the manganese tungsten oxide Mn<sub>6</sub>W<sub>2</sub>O<sub>9</sub> (space group P-31m) was studied in r²SCAN+U, where its largest atom-resolved magnetic moment equals 4.18 μB, its J<sub>s</sub> equals 0.00 T and its FM stabilisation energy against the most favourable competing order equals -127 meV per magnetic atom.
the zinc gallium nitride Zn<sub>3</sub>GaN<sub>3</sub> (space group Cmc2<sub>1</sub>) was studied in r2SCAN meta-GGA, where its atomic volume equals 12 A^3/atom.
Be<sub>8</sub>C<sub>5</sub>Si (space group P-4m2) was studied in r2SCAN meta-GGA, where its E<sub>form</sub> equals -0.3 eV per atom.
Within r2SCAN meta-GGA, a (11-23)-oriented surface of manganese iron germanide Mn<sub>2</sub>Fe<sub>3</sub>Ge (space group P6<sub>3</sub>/mmc) is found to have a surface energy per unit area of 1.8 J/m^2.
Within r2SCAN meta-GGA, the chromium manganese gallium carbide Cr<sub>2</sub>MnGaC (space group P4/mmm) is found to have a density of 6.29 g/cm^3, an E<sub>hull</sub> (compound itself excluded from the hull) of 43 meV/atom, a cohesive energy per atom of 4.20 eV per atom and a DOS at E<sub>F</sub> of 0.37 per eV per atom.
Within HSE06 hybrid DFT, the rubidium silver oxide Rb<sub>3</sub>AgO (space group P6<sub>3</sub>/mmc) is found to have a calculated band gap E<sub>g</sub> of 1.9 eV.
Within r2SCAN meta-GGA, La<sub>2</sub>MgO<sub>6</sub>Si (space group R-3) is found to have an E<sub>form</sub> of -3.4 eV per atom.
Within SCAN, antiperovskite AlCLa<sub>3</sub> is found to have an E<sub>form</sub> of -0.3 eV per atom.
Within r²SCAN+D4, a (100)-oriented antimony arsenide surface (space group C2/m) is found to have an E<sub>vac</sub> − E<sub>F</sub> of 4.2 eV.
Within r²SCAN+rVV10, the manganese gold niobium sulfide MnAuNbS<sub>4</sub> (space group P4/nmm) is found to have an atomic volume of 19 A^3/atom.
the lithium strontium copper sulfide Li<sub>3</sub>SrCuS<sub>3</sub> (space group R3m) was studied in r2SCAN meta-GGA, where its density equals 3.13 g/cm^3, its E<sub>hull</sub> (compound itself excluded from the hull) equals 19 meV/atom and its cohesive energy per atom equals 3.90 eV per atom.
the copper germanide CuGe<sub>3</sub> (space group P-3m1) was studied in PET-MAD, harmonic, on a structure that the potential relaxed and DFT didn't, where its frequency of the softest zone-centre optic mode with a machine-learning interatomic potential (negative when imaginary) equals 7 cm⁻¹, its ω<sub>max</sub>(Γ) (MLIP, no LO-TO splitting) equals 287 cm⁻¹, its minimum phonon frequency over cell-doubling q-points with a machine-learned interatomic potential (negative values denote imaginary frequencies) equals 3 cm⁻¹, its imaginary soft-mode frequency from an ML potential (most negative value, 0 if none) equals 0 cm⁻¹, its phonon ω<sub>max</sub> (MLIP) equals 287 cm⁻¹ and its average vibrational frequency calculated with a machine-learned force field equals 177 cm⁻¹.
Within r²SCAN+rVV10, the ruthenium iridium oxide Ru<sub>2</sub>IrO<sub>7</sub> (space group Pnma) is found to have a largest atom-resolved magnetic moment of 0.90 μB, a J<sub>s</sub> of 0.00 T, an unsigned degree of spin polarisation at E<sub>F</sub> of 0.00 % and a FM stabilisation energy against the most favourable competing order of -73 meV per magnetic atom.
the rubidium copper hafnium sulfide RbCuHfS<sub>3</sub> (space group Cmcm) was studied in r2SCAN meta-GGA, where its reaction energy for loss of solid sulfur equals 1.71 eV per S atom and its mass fraction released as S in the first step equals 5.0 %.
Within r2SCAN meta-GGA, the strontium nickel hydride Sr<sub>3</sub>Ni<sub>2</sub>H<sub>9</sub> (space group P-3m1) is found to have a bulk modulus B<sub>0</sub> of 60 GPa.
Within r²SCAN+U, Cu5FeRh6O13 (space group P-6m2) is found to have an elastic shear modulus of 48 GPa and a Young's modulus E of 134 GPa.
Within r²SCAN+rVV10, the bismuth scandium aluminum telluride BiSc<sub>2</sub>AlTe<sub>5</sub> (space group Pm) is found to have an atomic volume of 31 A^3/atom.
a (311)-oriented ordered Cs<sub>0.5</sub>Li<sub>0.5</sub>Sn surface (space group Fd-3m) was studied in r2SCAN meta-GGA (remark: may be polar), where its surface energy per unit area equals 0.3 J/m^2.
Within r²SCAN+rVV10, the lanthanum molybdenum sulfide La<sub>3</sub>MoS<sub>6</sub> (space group Pnnm) is found to have a density of 5.14 g/cm^3, an E<sub>hull</sub> (compound itself excluded from the hull) of 65 meV/atom and a cohesive energy per atom of 5.78 eV per atom.
the titanium vanadium sulfide TiV<sub>2</sub>S<sub>7</sub> (space group P-1) was studied in r²SCAN+rVV10 (remark: the magnetic order is undecided), where its largest atom-resolved magnetic moment equals 1.21 μB, its J<sub>s</sub> equals 0.13 T, its unsigned degree of spin polarisation at E<sub>F</sub> equals 98 % and its FM stabilisation energy against the most favourable competing order equals 0.0 meV per magnetic atom.
Within r2SCAN meta-GGA, intermetallic Fe<sub>5</sub>Co<sub>3</sub> (space group Im-3m) is found to have a density of 8.30 g/cm^3, an E<sub>hull</sub> (compound itself excluded from the hull) of -1 meV/atom, a cohesive energy per atom of 4.87 eV per atom and a DOS at E<sub>F</sub> of 0.24 per eV per atom.
Within r²SCAN0, cesium metaphosphate (space group P2<sub>1</sub>2<sub>1</sub>2<sub>1</sub>) is found to have an atomic volume of 18 A^3/atom.
Within r²SCAN+rVV10, AuCuO<sub>4</sub>Se (space group P1) is found to have an atomic volume of 13 A^3/atom.
BLa<sub>2</sub>N<sub>3</sub> (space group Pmmn) was studied in r2SCAN meta-GGA, where its E<sub>form</sub> equals -1.5 eV per atom.